Computed values

Calculations on trigonal sodium titanium disulfide in P-3m1, trigonal with revTPSS yield an enthalpy of formation of -1.41 eV per atom.